Formula; Symmetry; Method; Remark; Formation energy [eV per atom]; experiment
La2NClI2; P-4m2; DFT (PBEsol); -; -1.42; -
HgNSe3; C2/m; PBE+D3(BJ); -; 0.44; -
CdZn2P2; P-42m; SevenNet-0 (machine-learned potential); -; 0.02; -
In2Ga2SbBi3; Pm; DFT (PBE); doubtful: it includes the strain energy of another functional's geometry; 0.04; -
Na2PtSi2; P-3m1; r2SCAN meta-GGA; -; 0.03; -
TlO4F; F-43m; DFT (PBEsol); doubtful: it includes the strain energy of another functional's geometry; 1.11; -
GeSnO3; Pm-3m; DFT (PBE); -; -0.98; -
Zn3Au3GaSb; R3m; DFT (PBEsol); -; -0.01; -
AuPdSn2; P-3m1; DFT (PBE); -; -0.35; -
zinc metasilicate (ZnSiO3); R32; DFT-LDA; doubtful: it includes the strain energy of another functional's geometry; -2.39; ZnSiO3 (phase not stated): formation enthalpy -1260 kJ/mol, or -2.612 eV/atom (298 K)
Sn6C5; C2/m; vdW-DF-cx; doubtful: it includes the strain energy of another functional's geometry; 1.08; -
Cd2HfSnO6; R3; MACE-MPA-0 (machine-learned potential); -; -2.08; -
CdCrO2; Cmmm; DFT (PBEsol); doubtful: it includes the strain energy of another functional's geometry; -1.11; -
AgSbSSe; R3m; DFT-LDA; -; -0.04; -
HgGeSeTe; P4/mmm; DFT-LDA; -; -0.08; -
SiC; P63/mmc; PBE+D3(BJ); -; 0.39; SiC (cubic, beta, F-43m): formation enthalpy -65.3 kJ/mol (298.15 K)